vacancy-compensated Be-doped HfO2 in the antipolar Pbca structure, 3.12% Be on cation sites, 1.56% V_O on O sites, Hf31BeO63 SQS supercell, one configuration, matched to the polar phase's (111) plane at +2% biaxial strain, own lowest-energy orientation by LDA (remark: not checked against measurements) => short lattice constant of the pseudocubic cell 5.019 Å, bpc (apc ≤ bpc ≤ cpc) 5.023 Å, maximum pseudocubic lattice parameter 5.218 Å
activated complex of the insertion SiH3N(CH3)2(g) + GeH2(g) → CH3N(CH3)SiH2GeH3(g), on the singlet surface by ωB97X-D3(BJ) => imaginary frequency magnitude 90 1/cm, length of the additional Si-H bond between the two reactants 2.11 Å, Mayer bond order of the additional Si–H bond between the two reactants 0.20, Hirshfeld charge of the first reactant fragment 0.08 e
BN (space group F-43m), Be on B's site next to Be on B's site, in its lowest form at each charge by HSEsol (remark: the spin is unsure; not checked against measurements) => (0/-1) level relative to the valence band maximum 0.18 eV, pressure dependence of the (0/-1) level above EV, d(ET − EV)/dP 1 meV/GPa, ∂(E_CBM − ε(0/-1))/∂P 3 meV/GPa
a-In-Zn-O (cation ratio In:Zn = 5:1), O atom (bonded to 4 In; 3.57 Å from the defect) at interstitial H (charge -1; as a hydroxyl; nearest metals Zn at 2.4 Å, In at 2.6 Å, In at 2.9 Å, In at 3.0 Å and In at 3.0 Å) by r²SCAN (remark: not checked against measurements; a learned potential made the glass; the structure isn't a minimum in HSE06; it may ionize in a larger cell; metals trap two of the electrons, and in HSE06 such forms are almost never as stable as charge +1; includes a lasting rearrangement of the glass; without the cell's charged background, about 0.2 eV higher per unit of positive charge; with the core hole its sign may differ) => initial-state O 1s core-level shift (CLS) from the mean O binding energy in the defect-free film 0.01 eV, O 1s BE shift (initial state only, same atom, defective minus pristine) -0.02 eV
w-Al0.67Sc0.33N(0001) capacitor (Pd(110) electrodes, shorted, V = 0), 8 cation layers, ordered zigzag chains of the minority cation, mismatch taken up by straining the fcc Pd, abrupt interfaces, no domain walls by LDA on r2SCAN+rVV10 geometries (remark: the same calculation in r2SCAN+rVV10 missed its lab check; the electrode is strained by up to 5.6%; an electrode reconstructed; includes any change in the interface's bonding) => n-type Schottky barrier for P away from the electrode relative to P toward it 0.71 eV
bare a-HfO2, etch step SF6(g) → F (on 1 Hf) + SF5 (on 1 Hf and 1 O) (SF6 breaking its S-F bond), 1.19 nm² surface cell by r2SCAN+rVV10 (remark: one patch of a glass that a learned potential made) => interatomic F-S distance in the activated complex (bond cleaved by the reaction) 2.56 Å, lower bound on ν‡, the imaginary frequency at the saddle point 49 1/cm
(001) facet of SnF4, reaction SnH* + F* + H2(g) → SnH2* + HF(g) at a top Sn atom (originally bonded to 6 F), 1.65 nm² surface cell by rev-vdW-DF2//r2SCAN+rVV10 (remark: not checked against measurements; a state may be metastable) => reaction energy of ligand uptake 0.36 eV
4H-SiC (space group P63mc), Mg on Si's site next to interstitial C, 4H polytype, charge +1, spin 1/2, on the quasi-cubic site of Si, about Cs symmetry by HSE => total spin population on the C atoms 0.79 electrons, total spin population on the Mg atoms 0.02 electrons, total spin population on the Si atoms 0.18 electrons
N vacancy in the near-interface region of Si3N4 on polar-face GaN, 1.4 Å deep in GaN, interface 1, Ga-face (0001) GaN/Si3N4 by TASK (remark: one site in one model; one charge is only metastable; the defect moves or rebonds away from this site; the same calculation in HSE06 missed its lab check) => trap energy ET − EV for the -1/-3 transition, with respect to the GaN valence band 3.53 eV
alpha-quartz germanium dioxide, Si_Ge-Si_Ge complex, charge 0, C1 symmetry, local vibrational mode: the 16th highest of 16, in a phonon gap by r²SCAN (remark: its lab check passed, but had no case like this) => harmonic isotope shift for ²⁸Si → ³⁰Si at both Si atoms of the defect -1.4 1/cm
HfSiO4 (space group I41/amd), Sb on Hf's site, charge -2, spin 1/2, about D2d symmetry, nucleus: O with 1 Si at 1.61 Å and 1 Hf at 2.03 Å, 2.64 Å from the atom with the most spin, mean of 4 alike by r2SCAN on HSE06 geometries (remark: this charge is never the stable one) => ¹⁷O quadrupole coupling constant -3.73 MHz, spin density integrated over the atom's Voronoi cell 0.079 electrons
NH2 adsorbed on fluorinated wurtzite ZnO(0001), with 5.6 bridging F per nm², coverage 0.92 per nm², intact by RPBE-D3//r2SCAN+rVV10 (remark: not checked against measurements; the gap nearly closes, so it's sensitive to the cell and method; the slab has an unscreened polarization field) => adsorption energy E_ads (negative = exothermic) -1.26 eV
inverse spinel zinc orthostannate (space group P4_122), Cu_i center by r2SCAN with HSE06 band edges (remark: a lower state may be missing; less sure for a partly filled d or f shell; an unsure finite-size correction; the carriers may be the host's own; a charge may not be stable; the host's gap may be too narrow) => (+3/+2) level relative to the valence band maximum 0.35 eV, (+3/+2) level's depth below the conduction band minimum 2.92 eV
zinc-blende InP (space group F-43m), Pd on In's site, net spin 2 μB at charge -1 and 1 μB at charge -2 by HSE (remark: the spin is unsure) => (-1/-2) level relative to the valence band maximum 1.24 eV, (-1/-2) level's depth below the conduction band minimum 0.11 eV
bare (010) surface of NiSi (space group Pnma, b < a and b < c), Ti atom (in Br3Ti; bonded to 3 Br, and to 3 Ni and Si of the surface) of reacted TiBr4 (split into Br3Ti (on Ni and Si) and Br (on Si)), adsorbate coverage of 0.89 per nm² by r2SCAN ΔSCF on r2SCAN+rVV10 geometries (remark: its lab check passed, but had no case like this; the thin slab distorts; the surface is metastable, as it has a lower form; its calibration, in a metal, may not carry over; other products may be lower; less sure for a transition metal in a compound) => Ti 2p3/2 binding energy (referenced to the Fermi level, calibrated to one measured line) 454.85 eV
amorphous In-Zn oxide (In:Zn = 1:5), Zn atom (bonded to 4 O; 3.38 Å from the defect) at interstitial H (charge +1; as a hydroxyl; nearest metals Zn at 2.3 Å, Zn at 2.4 Å, Zn at 2.5 Å, Zn at 2.5 Å and Zn at 2.8 Å) by r²SCAN (remark: not checked against measurements; a learned potential made the glass; without the cell's charged background, about 0.2 eV higher per unit of positive charge; with the core hole its sign may differ) => initial-state Zn 1s core-level shift (CLS) from the mean Zn binding energy in the defect-free film 0.09 eV, Zn 1s BE shift (initial state only, same atom, defective minus pristine) 0.13 eV
wurtzite gallium nitride, Fe_Ga-B_Ga complex, charge -1, spin 2, about C1 symmetry, nucleus: Ga with 4 N at 1.91 to 1.97 Å, 3.23 Å from the atom with the most spin, mean of 2 alike by HSE (remark: the isotropic part lacks core polarization) => isotropic hyperfine parameter a(⁶⁹Ga) 7.56 MHz, ⁶⁹Ga anisotropic hyperfine parameter b (A∥ = a + 2b) 0.66 MHz
V_O + 2 F near the a-Al2O3/a-InGaZnO4 interface, at a depth of 0.7 Å in amorphous InGaZnO4 from interface 2 by HSE (remark: one site in one model; a metastable level; involves a charge at which the stack's own anions bond to each other; this method missed its lab check) => ε(+2/+1) − E_VBM, a-InGaZnO4 1.41 eV
NbC (niobium carbide) (space group Fm-3m), Bi_C center by r²SCAN (remark: not checked against measurements) => solution energy of Bi relative to bulk Bi and diamond 9.01 eV
gaseous NbOBr2, name: dibromooxoniobium by G0W0@ωB97X-D3(BJ)//ωB97X-D3(BJ) (remark: not checked against measurements) => BE of occupied level 7 (levels counted from the highest, degeneracies grouped) 13.0 eV, BE of occupied level 8 (levels counted from the highest, degeneracies grouped) 13.1 eV, BE of occupied level 9 (levels counted from the highest, degeneracies grouped) 13.5 eV, BE of occupied level 10 (levels counted from the highest, degeneracies grouped) 13.8 eV, BE of occupied level 11 (levels counted from the highest, degeneracies grouped) 24.1 eV, BE of occupied level 12 (levels counted from the highest, degeneracies grouped) 27.9 eV
α-AlF3(01-12) with an added AlF3 monomer, reaction Al* + 3 F* + 2 Hdmae(g) → AlF(dmae)2(g) + 2 HF(g) (dmae = 2-dimethylaminoethoxide) at the added Al atom (originally bonded to 5 F), 1.92 nm² surface cell by HSE06-D3(BJ)//r2SCAN+rVV10 (remark: r2SCAN+rVV10 missed its lab check on which materials etch) => net reaction energy per atom removed 2.20 eV
SiHI2 adsorbed on Si-terminated Mo3Si(110) precovered with 3.7 N(CH3)2 per nm², 1.35 nm² cell by rev-vdW-DF2 (remark: the layer rearranges into a higher form than its reference, and a lower one may exist; the search may have missed a lower arrangement of the layer) => shortest I-Si distance (adsorbate I, surface Si) 3.08 Å, shortest Si-Mo distance (adsorbate Si, surface Mo) 2.51 Å, shortest adsorbate-surface Si-Si bond length 2.65 Å, shortest H-Mo distance (adsorbate H, surface Mo) 1.85 Å, longest I-Si bond length in the adsorbate 2.68 Å, Si–H bond length in the adsorbate 1.67 Å
amorphous Zr2Al2O7 network, reaction Al-O + H2 → Al-H + H-O of one molecule with one Al-O bond, one representative site: d(Al–O) = 1.83 Å, attacked Al neighbors 5 O, leaving O neighbors 2 Al + 1 Zr, ∠Al–O–X = 105°, 152° from this bond by r2SCAN on r2SCAN+rVV10 geometries (remark: barely checked against measurements; a learned potential made the glass; other bonds change too; probably about 0.2 eV too low, to judge by coupled cluster on molecules; the search is unsure in glasses with a metal) => ETS (vs. free gas + empty glass) 2.20 eV, activation barrier ΔE‡ referenced to the molecule's most stable precursor state at the bond 1.48 eV
ZrO2 (zirconia) (space group P2_1/c), baddeleyite lattice, a < b < c, β = 99°, stretched along [001], other σij = 0 by r²SCAN => dilatation at 1% applied strain in tension 0.5 %, dilatation at 2.5% applied strain in tension 1.2 %, dilatation at 3.8% applied strain in tension 1.8 %, dilatation at 5% applied strain in tension 2.5 %, dilatation at 6.2% applied strain in tension 3.2 %, dilatation at 7.5% applied strain in tension 4.0 %